{"compound": "diamond cubic Si", "space_group": "Fd-3m", "system": "(Oᵢ + Fᵢ) complex, charge 0, spin 1/2, about Cs symmetry, nucleus: Si with 3 Si at 2.31 to 2.33 Å and 1 F at 2.40 Å, with the most spin", "method": "DD-PBE0 on HSE06 geometries", "remark": "this charge is never the stable one; the isotropic part lacks core polarization", "A_iso(²⁹Si) [MHz]": -112, "axial spin-dipolar term b of the ²⁹Si A-tensor (A∥ = a_iso + 2b) [MHz]": -39.0}